* Si incorporated in Ge(001) at ε = +2% under I exposure with Δμ(I) = −0.12 eV: VASP (PBE) surface energy 0.426 J/m², clearing potential -0.601 eV, mean surface stress -0.492 N/m, distance to a phase boundary 0.35 eV, segregation energy -0.0990 eV
* As incorporated in Si(001) at ε = −3% under Ga exposure with Δμ(Ga) = −1.1 eV: our DFT code (r2SCAN) surface energy 1.46 J/m², mean surface stress 1.51 N/m, distance to a phase boundary 0.33 eV, segregation energy -1.26 eV